gaseous GeH2I2, name: diiodogermane
functional: ωB97M-V//ωB97X-D3(BJ)
IP_vert: 9.47 eV

gaseous TaCl4(NH2), name: amidotetrachlorotantalum
functional: ωB97M-V//ωB97X-D3(BJ)
remark: not checked against measurements
IP_vert: 10.70 eV
adiabatic ionization energy: 9.53 eV
vertical first electron affinity: 2.04 eV
adiabatic electron affinity (AEA): 2.32 eV
anion vertical detachment energy: 2.60 eV

gaseous NiOF, name: fluorooxonickel
functional: B2GP-PLYP-D3(BJ)//ωB97X-D3(BJ)
remark: not checked against measurements; the double hybrid and the other functionals disagree
IP_vert: 12.71 eV

gaseous CrO2HEt, name: ethylhydridodioxochromium
functional: B2GP-PLYP-D3(BJ)//ωB97X-D3(BJ)
remark: not checked against measurements; the double hybrid and the other functionals disagree; spin-contaminated
IP_vert: 13.10 eV
AIE (cation rearranges): 8.60 eV
adiabatic electron affinity (rearranged anion): 1.53 eV
vertical detachment energy of the isomerized anion: 2.22 eV

gaseous MoHCl, name: chlorohydridomolybdenum
functional: PBE0-D3(BJ)//ωB97X-D3(BJ)
remark: not checked against measurements
IP_vert: 8.66 eV
AIE (cation rearranges): 8.11 eV
vertical first electron affinity: 1.08 eV
adiabatic electron affinity (AEA): 1.77 eV
anion vertical detachment energy: 2.60 eV

gaseous Nb(NEt2)2, name: bis(diethylamido)niobium
functional: PBE0-D3(BJ)//ωB97X-D3(BJ)
remark: not checked against measurements
IP_vert: 5.86 eV
AIE (cation rearranges): 5.47 eV
vertical first electron affinity: 0.06 eV
adiabatic electron affinity (AEA): 0.11 eV
anion vertical detachment energy: 0.11 eV

gaseous CrS3, name: chromium trisulfide
functional: PBE0-D3(BJ)//ωB97X-D3(BJ)
remark: not checked against measurements
IP_vert: 9.33 eV
AIE (cation rearranges): 7.27 eV
adiabatic electron affinity (AEA): 3.60 eV

gaseous WF3Cl, name: chlorotrifluorotungsten
functional: r²SCAN-D4//ωB97X-D3(BJ)
remark: not checked against measurements; a ground state's spin is unsure
IP_vert: 9.10 eV
adiabatic ionization energy: 8.32 eV
vertical first electron affinity: 1.56 eV
adiabatic electron affinity (AEA): 2.12 eV

gaseous P(CF3)2, name: bis(trifluoromethyl)phosphorus
functional: B2GP-PLYP-D3(BJ)//ωB97X-D3(BJ)
remark: not checked against measurements
IP_vert: 10.76 eV
AIE (cation rearranges): 8.56 eV
vertical first electron affinity: 2.48 eV
adiabatic electron affinity (AEA): 2.75 eV
anion vertical detachment energy: 2.99 eV

gaseous BH2(OMe), name: methoxyborane
functional: PBE0-D3(BJ)//ωB97X-D3(BJ)
remark: not checked against measurements
IP_vert: 11.14 eV
adiabatic ionization energy: 10.10 eV

gaseous MoS, name: molybdenum monosulfide
functional: CCSD(T)//ωB97X-D3(BJ)
remark: not checked against measurements
IP_vert: 7.31 eV
vertical first electron affinity: 1.41 eV
adiabatic electron affinity (AEA): 1.52 eV
anion vertical detachment energy: 1.59 eV

gaseous SeCl(NHMe), name: chloro(methylamido)selenium
functional: r²SCAN-D4//ωB97X-D3(BJ)
remark: not checked against measurements
IP_vert: 8.69 eV
adiabatic ionization energy: 8.26 eV
adiabatic electron affinity EA_ad (anion fragments into a weakly bound complex): 1.90 eV
vertical detachment energy of the anion (weakly bound fragments): 3.65 eV

gaseous BH(NMe3), name: hydrido(trimethylamine)boron
functional: PBE0-D3(BJ)//ωB97X-D3(BJ)
remark: not checked against measurements; a ground state's spin is unsure
IP_vert: 5.91 eV
adiabatic ionization energy: 5.46 eV

gaseous PdF3, name: palladium trifluoride
functional: B2GP-PLYP-D3(BJ)//ωB97X-D3(BJ)
remark: not checked against measurements; the double hybrid and the other functionals disagree; spin-contaminated; an electronic state is unsure
IP_vert: 13.63 eV

gaseous ZnCl(StBu), name: (tert-butanethiolato)chlorozinc
functional: PBE0-D3(BJ)//ωB97X-D3(BJ)
remark: not checked against measurements
IP_vert: 8.84 eV
adiabatic ionization energy: 8.68 eV
adiabatic electron affinity (AEA): 0.86 eV
anion vertical detachment energy: 1.94 eV

gaseous HfCp2(OMe), name: bis(cyclopentadienyl)(methoxo)hafnium
functional: ωB97M-V//ωB97X-D3(BJ)
remark: not checked against measurements
IP_vert: 5.46 eV
adiabatic ionization energy: 5.39 eV

gaseous Mo(CO)2(NO), name: dicarbonyl(nitrosyl)molybdenum
functional: r²SCAN-D4//ωB97X-D3(BJ)
remark: not checked against measurements; the double hybrid and the other functionals disagree
IP_vert: 7.21 eV
adiabatic electron affinity (AEA): 1.72 eV
anion vertical detachment energy: 2.01 eV

gaseous MoOBr2, name: dibromooxomolybdenum
functional: ωB97M-V//ωB97X-D3(BJ)
remark: not checked against measurements
IP_vert: 9.41 eV
adiabatic ionization energy: 9.14 eV
vertical first electron affinity: 2.19 eV
adiabatic electron affinity (AEA): 2.31 eV
anion vertical detachment energy: 2.37 eV

gaseous MoCl2(PMe3), name: dichloro(trimethylphosphine)molybdenum
functional: B2GP-PLYP-D3(BJ)//ωB97X-D3(BJ)
remark: not checked against measurements
IP_vert: 7.26 eV
adiabatic ionization energy: 6.76 eV
vertical first electron affinity: 0.65 eV

gaseous GaCpMe, name: (cyclopentadienyl)(methyl)gallium
functional: ωB97M-V//ωB97X-D3(BJ)
remark: not checked against measurements
IP_vert: 6.87 eV
adiabatic ionization energy: 5.33 eV
vertical first electron affinity: 0.80 eV
adiabatic electron affinity (rearranged anion): 1.67 eV
vertical detachment energy of the isomerized anion: 2.40 eV

gaseous Ru(iPrCp), name: (isopropylcyclopentadienyl)ruthenium
functional: B2GP-PLYP-D3(BJ)//ωB97X-D3(BJ)
IP_vert: 5.40 eV

gaseous BMe2(OtBu), name: (tert-butoxy)dimethylborane
functional: PBE0-D3(BJ)//ωB97X-D3(BJ)
remark: not checked against measurements
IP_vert: 9.58 eV
adiabatic ionization energy: 8.94 eV

gaseous ZrHF3, name: trifluorohydridozirconium
functional: B2GP-PLYP-D3(BJ)//ωB97X-D3(BJ)
remark: not checked against measurements
IP_vert: 11.61 eV
adiabatic ionization energy: 10.67 eV
adiabatic electron affinity (AEA): 0.50 eV
anion vertical detachment energy: 1.43 eV

gaseous CrOF3, name: trifluorooxochromium
functional: r²SCAN-D4//ωB97X-D3(BJ)
remark: not checked against measurements; the double hybrid and the other functionals disagree
IP_vert: 11.07 eV
adiabatic ionization energy: 10.77 eV
vertical first electron affinity: 2.66 eV
adiabatic electron affinity (AEA): 3.36 eV
anion vertical detachment energy: 3.83 eV